First-principles data

crystal & space group & system & theory & remark & result \\
\hline
SnGe$_{5}$ (010) & P2$_{1}$/m, No. 11 & 6.2 Å film, hydrogen-capped & SevenNet-0 (machine-learned potential) & - & surface energy referenced to the bulk and molecular H$_{2}$ 0.094 J/m² \\
CrRh (110) & P4/mmm, No. 123 & 5.5 Å film & BLYP & - & magnetic moment 1.46 μ_B/atom \\
Y$_{2}$CuSe & Cmcm, No. 63 & - & hybrid DFT (HSE06) & - & mean density of states in a window of roughly ±0.2 eV centred on E$_{F}$ 0.458 states/eV per atom \\
perovskite calcium ruthenium trioxide & - & - & hybrid DFT (HSE06) & - & mean density of states in a window of roughly ±0.4 eV centred on E$_{F}$ 0.121 states/eV per atom; spin polarisation of the electronic states near the Fermi level -98.47 %; largest atomic spin magnetic moment 1.319 μB \\
Sr4BiP2 & I-42d & - & hybrid DFT (HSE06) & - & mean density of states in a window of roughly ±0.4 eV centred on E$_{F}$ 0.635 states/eV per atom \\
CsPb$_{2}$F$_{5}$ (100) & I4/mmm, No. 139 & 7.1 Å film & DFT (r2SCAN) & doubtful: the cell's symmetry or starting geometry may have kept it from a lower structure & surface energy 0.37 J/m² \\
AuSnSb & F$\bar{4}$3m, No. 216 & - & hybrid DFT (HSE06) & - & mean density of states in a window of roughly ±0.4 eV centred on E$_{F}$ 0.306 states/eV per atom \\
Ca$_{2}$HfO$_{4}$ (100) & Pbam, No. 55 & 14.2 Å film & hybrid DFT (HSE06) & - & calculated band gap 3.59 eV \\
ZrNbAl$_{4}$ & F$\bar{4}$3m, No. 216 & - & OFR2 & - & mean density of states in a window of roughly ±0.4 eV centred on E$_{F}$ 0.417 states/eV per atom \\
Ga8P3As3Sb2 & Amm2 & Sn substituting for Ga (next to 4 As), 1 in 16 & DFT (r2SCAN) & - & calculated largest spacing between adjacent energy levels near the Fermi level 0.435 eV; calculated E$_{gap}$ (HOMO-LUMO) 0.000 eV \\
Cs$_{2}$VF$_{4}$ (100) & I4/mmm, No. 139 & 6.3 Å film & DFT (r2SCAN) & not the ground state & magnetic moment 0.43 μ_B/atom \\
Rb$_{8}$Na$_{4}$Bi$_{3}$As & Imm2, No. 44 & - & HSEsol & - & calculated band gap 0.35 eV \\
Mg4ZnCdO6 & Pm & - & optPBE-vdW & - & VRH shear modulus G 86.14 GPa; E$_{Hill}$ 216.6 GPa; highest Γ-point phonon frequency of the simulation cell 584.8 1/cm; Poisson's ratio (Hill) 0.257; isotropic aggregate V$_{P}$ 7.325 km/s; speed of sound (shear waves, polycrystal) 4.189 km/s \\
Rb$_{4}$GaI$_{5}$ & I4, No. 79 & - & DFT (PBEsol) & - & volume 45.6 Å^3/atom \\
Y$_{2}$GaSi$_{2}$ & P4/mbm, No. 127 & neutral hydrogen interstitial, 30-atom cell, from the pure elements & SevenNet-l3i5 (machine-learned potential) & - & defect formation energy -0.19 eV \\
HgGa$_{2}$Po$_{4}$ (101) & I$\bar{4}$2m, No. 121 & 11.0 Å film & DFT (r2SCAN) & - & electron affinity χ 4.15 eV \\
B$_{24}$C$_{5}$As & Cm, No. 8 & middle pair & DFT (r2SCAN) & doubtful: the cells may differ in a second way, such as a distortion that only some of them made, so their differences needn't come from the stated change & calculated largest spacing between adjacent energy levels near the Fermi level 0.888 eV; calculated E$_{gap}$ (HOMO-LUMO) 0.888 eV \\
Ca$_{5}$Pt$_{2}$ & P$\bar{1}$, No. 2 & scandium incorporated on the calcium sublattice (10-fold site), 1 in 20 & DFT (PBEsol) & - & mean density of states in a window of roughly ±0.4 eV centred on E$_{F}$ 0.601 states/eV per atom \\
Sc$_{8}$PdCu$_{2}$ & C2/m, No. 12 & neutral missing copper atom, 33-atom cell & r2SCAN+D3(BJ)-ATM & - & mean density of states in a window of roughly ±0.4 eV centred on E$_{F}$ 0.932 states/eV per atom \\
MgLaNi$_{2}$P$_{2}$ & P$\bar{3}$m1, No. 164 & - & DFT (r2SCAN) & - & mean density of states in a window of roughly ±0.4 eV centred on E$_{F}$ 0.437 states/eV per atom \\
Cu$_{6}$BiAsS$_{8}$ & F$\bar{4}$3m, No. 216 & - & optPBE-vdW & - & ΔE$_{f}$ -0.29 eV atom⁻¹ \\
MnPt7Ge2 & I4/mmm & - & DFT (PBEsol) & - & speed of sound (shear waves, polycrystal) 1.932 km/s; Θ$_{D}$ (elastic) 259.1 K \\
TeSe & P212121 & - & DFT-LDA & doubtful & mean density of states in a window of roughly ±0.4 eV centred on E$_{F}$ 0.405 states/eV per atom \\
YAlN$_{2}$ & Pna2$_{1}$, No. 33 & - & r2SCAN+D3(BJ)-ATM & - & volume 13.6 Å^3/atom \\
BaPd$_{2}$SnSb (010) & P2$_{1}$/m, No. 11 & 9.3 Å film & hybrid DFT (HSE06) & doubtful: it includes the strain energy of another functional's geometry & surface energy 0.77 J/m² \\
L12 NbRh$_{3}$ & - & - & WC & - & mean density of states in a window of roughly ±0.4 eV centred on E$_{F}$ 0.627 states/eV per atom \\
ordered WS$_{1.5}$Te$_{0.5}$ & Cm, No. 8 & freestanding sheet, 2 layers & optB86b-vdW & doubtful & electron affinity χ 5.31 eV \\
Mn$_{4}$IrPt$_{3}$Sn$_{4}$ & P$\bar{4}$3m, No. 215 & - & PET-OMat-S (machine-learned potential) & - & bulk modulus B$_{0}$ 109 GPa \\
FePd$_{2}$Ni$_{5}$ & C2/m, No. 12 & - & hybrid DFT (HSE06) & - & calculated band gap 0.00 eV \\
ordered Ba$_{0.5}$Sr$_{0.5}$LaF$_{5}$ & I4/mmm, No. 139 & - & PBEsol+D3 & doubtful & electron effective mass 7.89 m₀ \\
Ba$_{2}$ThAg$_{2}$Se$_{5}$ (010) & C2/m, No. 12 & 6.5 Å film & PET-OMat-S (machine-learned potential) & - & surface energy 0.61 J/m² \\
TaPt & P4/mmm & (110) surface, 17.8 Å film & BEEF-vdW & doubtful: it includes the strain energy of another functional's geometry & surface energy 2.57 J/m² \\